Calculated properties

Within r2SCAN meta-GGA, Pt<sub>i</sub> in ZnInGaO<sub>4</sub> (indium gallium zinc oxide) [R3m] is found to have a Bader charge of the Pt atom in charge state 0 of -0.07 e. Pt on Zr's site in HfZrO4 [P21] (an ordered alloy) was studied in r2SCAN meta-GGA (remark: this charge state isn't settled), where its Bader charge of the Pt atom in charge state +4 equals 1.94 e.